Simulation summary

Q: What does r2SCAN give for the (10-12) Ta6CN surface in P-31c?
A: The vacuum work function is 3.66 eV.